{"formula": "CaS2C2O6Br6", "sg": "R-3", "xc": "HSE06+D3(BJ)", "computed lowest direct bandgap [eV]": 4.542}
{"formula": "LaZnGa3", "sg": "I-4m2", "xc": "GGA-PBEsol", "D(E) averaged from about 0.2 eV below to about 0.2 eV above EF [states/eV per atom]": 0.288}